Mg$_{2}$Sn$_{2}$Se$_{3}$Te [No. 8]; DFT-PBEsol (remark: doubtful); static k value 70.9
montroydite (HgO) [Pnma], +2% biaxial strain in the (001) plane; r2SCAN+D3(BJ); elastic strain energy 3.570 meV/atom; average in-plane stress (tensile positive) 1.763 GPa
beryllium selenide (BeSe) [No. 136]; DFT-HSE06; volumetric mass density 4.088 g/cm³; average distance from each atom to its closest neighbor 2.209 Å; a 6.255 Å; cell length c 3.654 Å; average nearest-neighbor distance around Se (CN = 4) 2.231 Å; vs lab value: BeSe (sphalerite, F-43m): density = 4.315 g/cm³
Li$_{2}$ThGeSe$_{4}$ [No. 10]; DFT-PBEsol; transverse acoustic velocity v$_{T}$ in polycrystalline form 2.020 km s⁻¹; Debye characteristic temperature from elastic data 236.4 K
HfFe$_{4}$Pd [No. 216]; DFT-r2SCAN; calculated E$_{gap}$ 0.00 eV
NbWVC3 [Cm]; DFT-r2SCAN; density of electronic states g(E) within roughly 0.2 eV on either side of the Fermi level 0.570 states/eV per atom; ħω_p (directional average) 3.507 eV; directionally averaged resistivity–mean free path product 12.70 10⁻¹⁶ Ω m²
RbSnP [R3m]; DFT-HSE06; calculated lowest direct band-gap energy E$_{dir}$ 1.437 eV; harmonic average of the effective mass of holes over crystal directions 0.339 m₀
BeMgGe$_{2}$As$_{4}$ [No. 121]; LDA (VWN); calculated E$_{gap}$ 0.00 eV
GaPOS$_{3}$ [No. 1]; r2SCAN+D3(BJ) (remark: doubtful: it includes the strain energy of another functional's geometry); E$_{form}$ -0.97 eV per atom
BiAlF$_{6}$ [No. 148], at 4 GPa; DFT-r2SCAN; atomic volume 12.4 Å³/atom
LaYBi$_{2}$ [No. 166], biaxially strained by +0.5% in the (10-10) plane; r2SCAN+SOC; density of electronic states g(E) within roughly 0.2 eV on either side of the Fermi level 0.151 states/eV per atom; average band velocity magnitude at E$_{F}$ 6.052 10⁵ m/s; elastic strain energy 0.495 meV/atom; average in-plane stress (tensile positive) 0.466 GPa
Sr2Sn4SbAs3 [Cm]; PET-OMAD-S (machine-learned potential); polycrystalline shear modulus in the Voigt-Reuss-Hill approximation 28.86 GPa; isotropic Young's modulus in the Voigt–Reuss–Hill (VRH) scheme 70.27 GPa; ω$_{max}$(Γ) of the simulation cell 174.9 cm-1; formation energy referenced to the R-3m phases of SrSn$_{2}$Sb$_{2}$ and SrSn$_{2}$As$_{2}$ 8.680 meV/atom; VRH Poisson's ratio 0.218; longitudinal acoustic velocity (polycrystalline average) 3.689 km s⁻¹
RuPt [P4/nmm]; SevenNet-0 (machine-learned potential); atomic volume 14.6 Å³/atom
AgHg$_{2}$GaTe$_{4}$ [No. 121]; r2SCAN+D3(BJ)-ATM+SOC; atomic volume 32.4 Å³/atom
YGaF$_{6}$ [No. 148], keeping the InGaF$_{6}$ lattice; DFT-PBEsol; lowest optical phonon frequency at Γ (imaginary shown as negative) 132.2 cm-1; relative permittivity ε$_{r}$ (electronic contribution, averaged over directions) 2.316; long-wavelength refractive index n$_{∞}$ averaged over polarisation directions 1.522; optical birefringence (extraordinary minus ordinary) 0.002
MgPbF6 [R-3]; PBEsol+D3; E$_{form}$ -2.60 eV per atom